Calculated properties

| Compound | Symmetry | Method | Theoretical VBM–CBM gap [eV] |
|---|---|---|---|
| orthorhombic Ag2GeSiS4 | Fmm2 | HSE06 | 2.10 |
| tetragonal Au5SiP | P4/mmm | HSE12 | 0.00 |